{"formula": "Ba2LaTaO6", "sg": "R-3", "case": "-2.4% biaxial strain in the (10-10) plane", "xc": "r²SCAN", "E(ε) − E(0) [meV/atom]": 9.828, "mean biaxial stress (tension positive) [GPa]": -4.487}